Simulation summary

Task: estimate the TM result for Mo2As3 [P21/m].
Answer: DOS near EF (about ±0.2 eV) 0.461 states/eV per atom

Task: estimate the PET-OMat-S (machine-learned potential) result for Mg₄ZnSe₅ [R3m, No. 160] (remark: without LO-TO splitting).
Answer: highest Γ-point phonon frequency 321 1/cm

Q: What does LDA give for a (112̄0)-oriented ZnSn₂Bi surface [R3m, No. 160] (t_film = 4.4 Å) (remark: doubtful)?
A: The workfunction is 4.35 eV.

Q: What does r2SCAN give for Ba₂Sc₂Cu₂Te₃Se₃ [Cm, No. 8]?
A: The ΔEf is -1.53 eV atom⁻¹.

Task: estimate the HSE06 result for ScSH [P6̄m2, No. 187].
Answer: ΔEf -1.56 eV atom⁻¹

Task: estimate the r2SCAN result for a film, in (101̄0) orientation, of Ti₂Sn (thickness ≈ 8 Å).
Answer: DOS near EF (about ±0.2 eV) 1.038 states/eV per atom

Q: What does HISS give for Co substituting for Al (6-fold site) in Pt2Al3 [P-3m1] (1 in 18)?
A: The DOS near EF (about ±0.4 eV) is 0.176 states/eV per atom, the spin polarization near the Fermi level is -2.77 %, the total magnetization of the cell is 2.428 μ_B and the maximum spin magnetic moment on a single atom is 2.203 μ_B.

Task: estimate the LDA result for a (010)-oriented MgCdZnS₃ surface [Imm2, No. 44] (t_film = 7.9 Å) (remark: doubtful: it includes the strain energy of another functional's geometry).
Answer: surface energy 0.67 J m⁻²

Q: What does SOGGA give for the (010) surface of WP2 [C2/m] (4.7 Å film)?
A: The workfunction is 4.90 eV.

Task: estimate the HSEsol result for a (112̄0)-oriented HgGa₄As₄S surface [R3m, No. 160] (t_film = 4.0 Å) (remark: doubtful: the cells may differ in a second way, such as a distortion that only some of them made, so their differences needn't come from the stated change).
Answer: ionization potential (IP) 5.88 eV

Q: What does PBEsol give for a (110)-oriented Ca₂Ge₃O₈ surface [C2/m, No. 12] (t_film = 10.3 Å)?
A: The calculated VBM–CBM gap is 3.03 eV.

Q: What does r2SCAN give for a freestanding sheet of cobalt(III) chloride [P3̄1m, No. 162] (number of layers: 4)?
A: The ionization potential (IP) is 7.09 eV.

Task: estimate the r2SCAN result for the (100) surface of Ba2SnBi2 [P4/mbm] (8.4 Å film) (remark: doubtful).
Answer: DOS near EF (about ±0.2 eV) 0.668 states/eV per atom

Task: estimate the r2SCAN+SOC result for vanadium at the molybdenum position (11-fold site) in Mo₃Al₈ [C2/m, No. 12] (substitution level 1/9).
Answer: substitution energy E_sub 0.62 eV

Q: What does r2SCAN give for Ag₄TeS₅ [I4/m, No. 87]?
A: The mass per unit volume is 6.155 g/cm³, the mean nearest-neighbour distance is 2.618 Å, the cell parameter a is 8.570 Å, the c is 5.285 Å and the average bond length from S to its 6 closest atoms is 2.690 Å.

Q: What does HSE06 give for TiSi₇C₈ [P3m1, No. 156]?
A: The calculated largest eigenvalue gap in the neighborhood of the Fermi level is 1.506 eV and the calculated E_LUMO − E_HOMO is 1.506 eV.

Q: What does LDA give for a (100)-oriented TiNb₂Si₂ surface [P4/mbm, No. 127] (t_film = 10.0 Å)?
A: The calculated VBM–CBM gap is 0.00 eV.

Task: estimate the SevenNet-0 (machine-learned potential) result for CaIn₂PbBr₆ [R3, No. 146].
Answer: ΔEf -1.28 eV atom⁻¹

Task: estimate the r2SCAN result for a (010)-oriented Ga₃P₂As surface [Cc, No. 9] (t_film = 11.7 Å).
Answer: EA 4.08 eV

Q: What does HSE06 give for a (100)-oriented Zr₆B₂CS₃ surface [C2/m, No. 12] (t_film = 22.5 Å)?
A: The workfunction is 3.54 eV.

Task: estimate the r2SCAN result for Cs₄BeP₂ [R3̄m, No. 166].
Answer: average volume per atom 40.9 Å³/atom

Task: estimate the vdW-DF2 result for a neutral lithium-on-ruthenium antisite defect in LiSc₂RuO₆ [P2₁/c, No. 14] (pure-element reservoirs, 40-atom supercell) (remark: not the ground state; doubtful: it includes the strain energy of another functional's geometry).
Answer: formation enthalpy 2.03 eV

Q: What does HSE06 give for La₂MnAuN [P4/mmm, No. 123]?
A: The maximum spin magnetic moment on a single atom is 3.684 μ_B.

Q: What does HSE06 give for a neutral K-on-Ba antisite in KBa2O6I [R-3] (30-atom cell, from the pure elements) (remark: doubtful: it includes the strain energy of another functional's geometry)?
A: The formation enthalpy is 5.19 eV.

Task: estimate the r2SCAN-L result for PtNiCu2 [P4mm] (remark: doubtful).
Answer: spin polarization near the Fermi level -23.64 % and maximum spin magnetic moment on a single atom 0.346 μ_B

Task: estimate the TM result for a (100)-oriented Sr₅S₄Se surface [C2/m, No. 12] (t_film = 6.1 Å) (remark: doubtful: it includes the strain energy of another functional's geometry).
Answer: surface energy 1.30 J m⁻²

Q: What does HSE06 give for the (110) surface of LaYRuCu [F-43m] (9.8 Å film) (remark: doubtful)?
A: The DOS near EF (about ±0.2 eV) is 0.595 states/eV per atom.

Task: estimate the r2SCAN-L result for the (0001) surface of SnNi2Se3 [P-3m1] (15.2 Å film) (remark: doubtful: it includes the strain energy of another functional's geometry).
Answer: surface energy 0.20 J m⁻²

Q: What does r2SCAN+SOC give for a (100)-oriented BaBi₅ surface [Immm, No. 71] (t_film = 10.1 Å) (remark: doubtful: it includes the strain energy of another functional's geometry)?
A: The surface energy is 0.28 J m⁻².

Task: estimate the HSE06 result for Rb₂PdSSe [Cmc2₁, No. 36].
Answer: calculated largest eigenvalue gap in the neighborhood of the Fermi level 2.119 eV and calculated E_LUMO − E_HOMO 2.119 eV

Q: What does r2SCAN+D3(BJ) give for a freestanding sheet of Hf₃Se₂ [I4/mmm, No. 139] (number of layers: 2)?
A: The cleavage energy is 0.63 J m⁻².

Task: estimate the HSE06 result for a film, in (112̄0) orientation, of TiMoC (t ≈ 8 Å, outermost Ti atoms replaced with Al).
Answer: workfunction 4.06 eV